Within r²SCAN, BeGa₂O₄ (0001) in #148 is found to have an ionization energy of 6.82 eV.
Within r2SCAN+rVV10, the (001) surface of Cs4HgCdSn2 in P-1 is found to have an ionization energy of 1.50 eV.